Computed values

Task: estimate the r²SCAN result for Cs₃Mn₄Fe₂Sb₆ (C2/m).
Answer: lead of parallel spins over the best other order -219 meV per magnetic atom